HSE06 on r2SCAN geometries gives an O atom (neighbours Ga at 1.83 Å (which has 4 O), Zn at 1.91 Å (4 O), Zn at 1.95 Å (4 O); 3.77 Å from the defect) at an O vacancy holding one H (charge -1; as H on metal; the missing O was bonded to 4 Zn; nearest metals Zn at 1.8 Å, Zn at 1.8 Å, Zn at 2.0 Å, Zn at 2.2 Å and Ga at 3.1 Å) in amorphous Ga-Zn mixed oxide with a molar Ga-to-Zn ratio of 1:2 (remark: such values missed their lab check; a learned potential made the glass; it may ionize in a larger cell; metals trap two of the electrons, and in HSE06 such forms are almost never as stable as charge +1) an oxygen-17 quadrupolar coupling C_Q of 4.40 MHz and an EFG asymmetry parameter η of 0.80.

HSE06 on r2SCAN geometries gives an O atom (bonded to 2 Ga and 1 Zn; 3.78 Å from the defect) at interstitial H (charge -1; as H on metal; nearest metals Ga at 1.6 Å, Ga at 2.7 Å, Ga at 3.2 Å, Ga at 3.2 Å and Zn at 3.4 Å) in amorphous Ga-Zn oxide (Ga:Zn = 5:1) (remark: such values missed their lab check; a learned potential made the glass; usually not the lowest form at this charge; includes a lasting rearrangement of the glass) an oxygen-17 quadrupolar coupling C_Q of 4.96 MHz.

HSE06 on r2SCAN geometries gives an O atom (bonded to 2 In and 1 Ga; 2.71 Å from the defect) at an O vacancy holding one H (charge -1; as H on metal; the missing O was bonded to 3 In and 1 Zn; nearest metals In at 2.0 Å, Zn at 2.2 Å, In at 2.3 Å, In at 2.3 Å and Ga at 3.0 Å) in amorphous In-Ga-Zn-O (In:Ga:Zn = 3:1:1) (remark: such values missed their lab check; a learned potential made the glass; it may ionize in a larger cell; metals trap two of the electrons, and in HSE06 such forms are almost never as stable as charge +1; includes a lasting rearrangement of the glass) an oxygen-17 quadrupolar coupling C_Q of 4.91 MHz.

r2SCAN with semicore states gives an O atom (bonded to 3 In and 1 Zn at 2.02 to 2.16 Å) in amorphous In-Ga-Zn oxide (In:Ga:Zn = 10:1:1) (defect-free, quenched sample 6) (remark: such values missed their lab check; a learned potential made the glass; the sign means little, as η is near 1) an oxygen-17 quadrupolar coupling C_Q of -1.18 MHz.

HSE06 on r2SCAN geometries predicts that an O atom (of a hydroxyl; neighbours In at 2.18 Å (which has 5 O), In at 2.22 Å (6 O), In at 2.55 Å (6 O); H at 0.971 Å; 0.97 Å from the defect) at interstitial H (charge +1; as a hydroxyl; nearest metals In at 2.6 Å, In at 2.7 Å, In at 2.7 Å, Zn at 2.9 Å and Ga at 2.9 Å) in amorphous In-Ga-Zn oxide (In:Ga:Zn = 5:1:6) (remark: such values missed their lab check; a learned potential made the glass; includes a lasting rearrangement of the glass) has an oxygen-17 quadrupolar coupling C_Q of -5.87 MHz and an EFG asymmetry parameter η of 0.75.

LAK on r2SCAN geometries predicts that an O atom (bonded to 3 In at 2.07 to 2.20 Å) in amorphous In-Ga-Zn-O (In:Ga:Zn = 1:2:1) (pristine, quenched model 5) (remark: such values missed their lab check; a learned potential made the glass) has an oxygen-17 quadrupolar coupling C_Q of 4.27 MHz.

r²SCAN gives an O atom (bonded to 2 Ga and 1 Zn; 3.53 Å from the defect) at interstitial H (charge -1; as H on metal; nearest metals Ga at 1.6 Å, Zn at 2.3 Å, Zn at 2.4 Å, Ga at 2.7 Å and Zn at 3.1 Å) in amorphous In-Ga-Zn-O (In:Ga:Zn = 1:3:2) (remark: such values missed their lab check; a learned potential made the glass; usually not the lowest form at this charge) an oxygen-17 quadrupolar coupling C_Q of 5.60 MHz and an EFG asymmetry parameter η of 0.49.

LAK on r2SCAN geometries gives an O atom (bonded to 1 In and 4 Zn; 3.63 Å from the defect) at interstitial H (charge -1; as H on metal; nearest metals Zn at 1.6 Å, Zn at 1.9 Å, In at 2.2 Å, Zn at 3.0 Å and Zn at 3.1 Å) in amorphous In-Zn oxide (In:Zn = 1:3) (remark: such values missed their lab check; a learned potential made the glass; usually not the lowest form at this charge) an oxygen-17 quadrupolar coupling C_Q of 2.06 MHz.

HSE06 on r2SCAN geometries gives an O atom (bonded to 2 Ga and 2 Zn; 3.45 Å from the defect) at interstitial H (charge +1; as a hydroxyl; nearest metals Ga at 2.4 Å, Zn at 2.5 Å, In at 2.6 Å, In at 2.8 Å and Zn at 3.4 Å) in amorphous In-Ga-Zn-O (In:Ga:Zn = 1:4:1) (remark: such values missed their lab check; a learned potential made the glass; the sign means little, as η is near 1) an oxygen-17 quadrupolar coupling C_Q of 4.54 MHz.

LAK on r2SCAN geometries predicts that an O atom (bonded to 1 In and 2 Ga; to 2 In and 2 Ga without the defect; 3.03 Å from the defect) at an O vacancy (charge +2; the missing O was bonded to 1 In, 1 Ga and 1 Zn; nearest metals Zn at 1.8 Å, Ga at 2.0 Å, In at 2.6 Å, In at 3.3 Å and In at 3.4 Å) in amorphous In-Ga-Zn oxide (In:Ga:Zn = 3:1:2) (remark: such values missed their lab check; a learned potential made the glass; the structure isn't a minimum in HSE06) has an oxygen-17 quadrupolar coupling C_Q of 5.18 MHz.

LAK on r2SCAN geometries predicts that an O atom (bonded to 1 In, 1 Ga and 1 Zn at 1.80 to 2.20 Å) in amorphous In-Ga-Zn-O (In:Ga:Zn = 2:1:2) (pristine, quenched model 7) (remark: such values missed their lab check; a learned potential made the glass; the sign means little, as η is near 1) has an oxygen-17 quadrupolar coupling C_Q of 3.35 MHz.

r2SCAN with semicore states predicts that an O atom (bonded to 3 Ga at 1.83 to 1.85 Å) in Ga2O3 in the amorphous state (pristine, quenched model 8) (remark: such values missed their lab check; a learned potential made the glass) has an oxygen-17 quadrupolar coupling C_Q of 5.16 MHz.